DFT results

crystal & symmetry & case & functional & remark & result \\
\hline
Ni$_3$Y$_2$B$_6$ & Cmmm, no. 65 & (010) slab, 8.6 Å thick & DFT-LDA & - & density of states N(E) averaged over approximately E$_F$ ± 0.2 eV 0.553 states/eV per atom \\
GaNi$_4$Sc$_2$Ge$_3$ & P$\bar{4}$m2, no. 115 & Sn-on-Ga substitution (Sn$_{\mathrm{Ga}}$), on 1 of 4 sublattice sites & r2SCAN+rVV10 & - & density of states N(E) averaged over approximately E$_F$ ± 0.4 eV 0.574 states/eV per atom \\
In$_3$Ir$_2$ & - & (0001)-oriented slab, approx. thickness 11 Å, Ga instead of the outermost In & GGA-PBEsol & - & theoretical bandgap energy 0.00 eV \\
Ga$_2$Mg$_5$Ca & Immm, no. 71 & - & GGA-PBEsol & - & formation energy per atom -0.19 eV/atom \\
GaLiK$_2$As$_2$ & Cmce, no. 64 & (110) slab, 14.4 Å thick & optB88-vdW & - & theoretical bandgap energy 0.82 eV \\
CdBa$_2$As$_2$ & Ibam, no. 72 & - & PBEsol+D3(BJ) & doubtful: it includes the strain energy of another functional's geometry & formation energy per atom -0.98 eV/atom \\
Ba4Nb2O9 & P63/m & Sn substituting for Nb, 1 in 4 & N12 & - & substitution energy E$_{sub}$ 6.29 eV \\
PtRh$_2$Ru & I4/mmm, no. 139 & - & PET-OMat-S (machine-learned potential) & - & softest optical mode frequency at q = 0 (negative if unstable) 149.3 cm-1 \\
LiSr3IrO6 & R-3c & Co substituting for Ir, 1 in 4 & r²SCAN & doubtful: the run may have ended in a false, metastable or unconverged electronic or spin state & density of states N(E) averaged over approximately E$_F$ ± 0.4 eV 0.288 states/eV per atom; degree of spin polarisation around E$_F$ -92.70 %; largest on-site spin moment 1.182 Bohr magnetons \\
CaYRhPd & F-43m & Au substituting for Pd, 1 in 8 & OFR2 & doubtful: it includes the strain energy of another functional's geometry & substitution energy E$_{sub}$ -0.16 eV \\
Al$_2$Ga$_3$PSb$_4$ & R3m, no. 160 & (11$\bar{2}$0) slab, 8.5 Å thick & HSE & - & theoretical bandgap energy 1.36 eV \\
AlGaHf & P4/nmm, no. 129 & - & r2SCAN+D3(BJ)-ATM & - & density of states N(E) averaged over approximately E$_F$ ± 0.2 eV 0.358 states/eV per atom \\
Ti$_2$HfC & Cmmm, no. 65 & (100) slab, 11.4 Å thick & DFT-LDA & - & work function φ 4.21 eV \\
Ga$_4$SeS$_3$ & C2/m, no. 12 & Pb-on-Ga substitution (Pb$_{\mathrm{Ga}}$) (site 4 of 4), on 1 of 24 sublattice sites & HLE16 & - & total spin moment per cell 0.997 Bohr magnetons; largest on-site spin moment 0.248 Bohr magnetons \\
Sc$_3$LaO$_6$ & R3, no. 146 & Sr-on-La substitution (Sr$_{\mathrm{La}}$), on 1 of 4 sublattice sites & GGA-PBEsol & doubtful: the moment doesn't fit the electron count, so bands are partly filled on this k-mesh & total spin moment per cell 0.833 Bohr magnetons; largest on-site spin moment 0.065 Bohr magnetons \\
beta-WP$_2$ & - & Ge-on-W substitution (Ge$_{\mathrm{W}}$), on 1 of 12 sublattice sites & PET-OMat-S (machine-learned potential) & - & substitution energy E$_{sub}$ 3.07 eV \\
NbVO5 & P4/nmm & (100) surface, 16.9 Å film & DFT-LDA & - & IP 7.70 eV \\
V$_2$SeS & Pmc2$_1$, no. 26 & - & r²SCAN & - & average volume per atom 14.9 A^3/atom \\
Pd4As & P-421c & (001) surface, 8.5 Å film & HSEsol & - & theoretical bandgap energy 0.00 eV \\
L12 Co$_3$V & - & Nb-on-Co substitution (Nb$_{\mathrm{Co}}$), with 8.33% niobium & HSE12 & - & density of states N(E) averaged over approximately E$_F$ ± 0.4 eV 0.345 states/eV per atom \\
Sr5Ge2Si & I4/mcm & Pb substituting for Si, 1 in 4 & HSE & - & density of states N(E) averaged over approximately E$_F$ ± 0.4 eV 0.346 states/eV per atom \\
Ni$_6$RhW & I4/mmm, no. 139 & (100) slab, 7.3 Å thick & GGA-PBEsol & - & net magnetization 0.03 μ_B/atom \\
Ba$_2$N$_6$BrCl & Pm, no. 6 & - & DFT-LDA & - & electron band mass 0.93 mₑ \\
TaNbCr2Mo8 & C2/m & - & GGA-PBEsol & - & average volume per atom 15.0 A^3/atom \\